CoPd3Ni4 (space group P4/mmm)
functional: PBEsol
lowest q = 0 optical phonon frequency ν_opt (minus sign if imaginary): 75.26 1/cm

BaCuSn3 (space group I4mm)
functional: AM05
remark: without LO-TO splitting
highest-frequency Γ mode without LO–TO splitting: 183 1/cm

Zn2SiO4 (space group I-42m)
functional: r2SCAN
computed band-gap energy: 3.3 eV
measured: Zn2SiO4 (willemite, R-3): band gap = 5.4 eV

V2W3CN4 (space group P3m1)
functional: HSE06
remark: doubtful: it includes the strain energy of another functional's geometry
formation energy: -0.6 eV atom⁻¹

SrCaPt2Ga (space group Imm2), (010) plane strained biaxially by -1.5%, remaining dimensions unchanged
functional: HSEsol
density of states within about 0.2 eV of the Fermi energy: 0.274 states/eV per atom
energy relative to the unstrained structure: 5.954 meV per atom
average of the two in-plane principal stresses (tension taken as positive): -2.994 GPa

CaMgRh2C2 (space group Fmmm), lattice parameters set to CaMgRh2N2 values
functional: PBEsol
lowest q = 0 optical phonon frequency ν_opt (minus sign if imaginary): -63.63 1/cm

Pb3Zn2Te5 (space group I-4m2)
functional: r2SCAN
m_e*: 1.17 m_0

W2N (space group P63/mmc)
functional: r2SCAN
lowest q = 0 optical phonon frequency ν_opt (minus sign if imaginary): 43.62 1/cm

ZrW2S5Se (space group Cm), 4.5 GPa
functional: r²SCAN+rVV10
remark: without LO-TO splitting
highest-frequency Γ mode without LO–TO splitting: 440 1/cm

La6ZnGaIn4 (space group I4/mmm)
functional: r2SCAN
formation energy: -0.6 eV atom⁻¹

Y2CuAgSn (space group Amm2)
functional: HSE06
density of states within about 0.2 eV of the Fermi energy: 0.550 states/eV per atom

Ti4Pt (space group R-3m), lattice parameters set to V4Pt values
functional: PBEsol
computed band-gap energy: 0.0 eV